Computed values

crystal	case	functional	remark	result
Cu + Ru system (two neutral atoms in free space)	lowest electronic state found, head-on collision, by centre-of-mass energy	scalar-relativistic LDA	not checked against measurements	r<sub>min</sub>(E = 1000 eV) 0.606 angstrom; r<sub>min</sub>(E = 3000 eV) 0.4332 angstrom
C + Nb system (two neutral atoms in free space)	lowest electronic state found, head-on collision, by centre-of-mass energy	scalar-relativistic Hartree-Fock	not checked against measurements	r<sub>min</sub>(E = 1 eV) 1.426 angstrom; r<sub>min</sub>(E = 3 eV) 1.352 angstrom; r<sub>min</sub>(E = 10 eV) 1.205 angstrom; r<sub>min</sub>(E = 30 eV) 1.033 angstrom; r<sub>min</sub>(E = 100 eV) 0.815 angstrom; r<sub>min</sub>(E = 300 eV) 0.607 angstrom
an isolated pair of neutral Sc and W atoms	lowest electronic state found, head-on collision, by centre-of-mass energy	scalar-relativistic MP2	not checked against measurements; lacks spin-orbit coupling, which matters here	r<sub>min</sub>(E = 30 eV) 1.287 angstrom; r<sub>min</sub>(E = 100 eV) 1.053 angstrom
Sc + Pb system (two neutral atoms in free space)	lowest electronic state found, head-on collision, by centre-of-mass energy	scalar-relativistic r2SCAN	not checked against measurements	r<sub>min</sub>(E = 300 eV) 0.894 angstrom; r<sub>min</sub>(E = 1000 eV) 0.649 angstrom; r<sub>min</sub>(E = 3000 eV) 0.459 angstrom
O + Ti system (two neutral atoms in free space)	lowest electronic state found, head-on collision, by centre-of-mass energy	scalar-relativistic Hartree-Fock	not checked against measurements	r<sub>min</sub>(E = 1000 eV) 0.3631 angstrom; r<sub>min</sub>(E = 3000 eV) 0.2234 angstrom
Co + Rh system (two neutral atoms in free space)	lowest electronic state found, head-on collision, by centre-of-mass energy	scalar-relativistic Hartree-Fock	not checked against measurements	r<sub>min</sub>(E = 3000 eV) 0.4282 angstrom
an isolated pair of neutral Fe and Cu atoms	lowest electronic state found, head-on collision, by centre-of-mass energy	scalar-relativistic PBE0	not checked against measurements	r<sub>min</sub>(E = 1000 eV) 0.525 angstrom; r<sub>min</sub>(E = 3000 eV) 0.3735 angstrom
C + Rh system (two neutral atoms in free space)	lowest electronic state found, head-on collision, by centre-of-mass energy	scalar-relativistic MP2	not checked against measurements; far from CCSD(T), as second order isn't enough	r<sub>min</sub>(E = 1 eV) 1.203 angstrom